DFT results

r²SCAN run on HfSnSiGeO8 (space group No. 35) finished: average electron effective mass = 0.36 m₀
LDA (VWN) run on hexagonal close-packed lead finished: DOS within ~0.2 eV of EF = 0.548 states/eV per atom